| formula | symmetry | theory | result |
|---|---|---|---|
| Au6Mg5Sc | No. 71 | DFT (r2SCAN) | mean Bader basin volume (Sc) 10.4 Å³; mean Bader basin volume (Mg) 5.8 Å³; mean Bader basin volume (Au) 29.2 Å³ |
| In2TlRb3O6 | No. 12 | r²SCAN shifted to the HSE06 gap | refractive index at 589 nm (perpendicular to the ab plane) 1.97; refractive index at 589 nm (along b) 2.08; refractive index at 589 nm (along a) 2.08 |
| RbTlNiBr6 | P312 | r²SCAN+U+rVV10 | mean electron effective mass 0.94 m_e |
| Au6Pt2Mn | No. 12 | DFT (r2SCAN) | field gradient Vzz (Mn) 1.85 ×10²¹ V/m²; field gradient's asymmetry (Mn) 0.31; quadrupole coupling size (Mn) 14.7 MHz; highest NQR line (Mn) 4.34 MHz |
| Al2CoTa6 | No. 189 | DFT (r2SCAN) | formation energy -0.2 eV/atom |
| La2O3 | No. 167 | DFT (r2SCAN) | distance to the next valence band 0.06 eV |
| BaNa6O4 | No. 137 | DFT (r2SCAN) | volume 16 Å³/atom |
| InPdEu | No. 189 | DFT (r2SCAN) | electrons per atom (filled shells, Eu 5d) 1.6; band centre from the Fermi level (filled shells, Eu 5d) -2.56 eV; electrons per atom (filled shells, Eu 4f) 6.8; band centre from the Fermi level (filled shells, Eu 4f) -0.36 eV; electrons per atom (filled shells, Pd 4d) 9.3; band centre from the Fermi level (filled shells, Pd 4d) -3.06 eV |
| Zn2Co3Ta2 | No. 166 | DFT (r2SCAN) | nearest neighbours (Co–Zn) 2.42 Å; nearest neighbours (Ta–Co) 2.42 Å |
| Ga3RuY3 | No. 12 | DFT (r2SCAN) | resistivity times mean free path along worst axis 56.1 ×10⁻¹⁶ Ω m² |
| ZnAgPt2 | No. 166 | DFT (r2SCAN) | field gradient Vzz (Ag) -5.21 ×10²¹ V/m²; field gradient's asymmetry (Ag) 0.00; field gradient Vzz (Zn) -7.79 ×10²¹ V/m²; field gradient's asymmetry (Zn) 0.00; quadrupole coupling size (Zn) 23.0 MHz; highest NQR line (Zn) 6.89 MHz |
| InMnO3 | No. 11 | r²SCAN+U | energy above hull 66 meV/atom; density 6.12 g/cm³ |